Calculated properties

r2SCAN+rVV10 gives the band of the rock of CH2 bonded to C and N (mixed with the rock of CH3 bonded to C; the higher in wavenumber of 2 such; one mode per cell) at the reacting site before the step O-H* + O-SiH2(NEt2)* → (O)2SiH2* + HNEt2 (earlier: SiH2(NEt2)2 binds at O-H and loses NEt2 as HNEt2) on InGaZnO₄ (amorphous, surface OH: 6.9 nm⁻²) (cell area 1.2 nm²) (remark: not checked against measurements; one small patch, and a learned potential made the glass) a per-cell infrared absorption intensity for light polarized normal to the surface of 2.7 km/mol.

DFT (PBEsol) predicts that the band of the Si-O stretch of O bonded to Hf and Si (mixed with the Hf-O stretch of O bonded to Hf and Si; one mode per cell) at the reacting site before the step Hf-O-H* + SiMe3(NMe2) → Hf-O-SiMe3* + HNMe2 (earlier: HfCl4 binds at O-H and loses Cl as HCl, then H2O replaces the grafted group's Cl with OH, releasing HCl (three times)) on alpha-cristobalite SiO₂ (101) surface carrying 4.9 × 10¹⁴ single silanols/cm² (cell area 1.6 nm²) (remark: not checked against measurements) has a per-cell infrared absorption intensity for light polarized normal to the surface of 340 km/mol.

r2SCAN+rVV10 gives the band of the bend of SiH bonded to three Si (mixed with the symmetric Si-C stretch of CH3 bonded to Si; 2 modes per cell) at the reacting site after the step Si-H* + SiMe3Cl → Si-SiMe3* + HCl on H-passivated Si(100)-2×1 surface made up of H–Si–Si–H dimers (cell area 1.2 nm²) (remark: not checked against measurements; the product may have lower forms) a per-cell infrared absorption intensity for light polarized normal to the surface of 1.3 km/mol.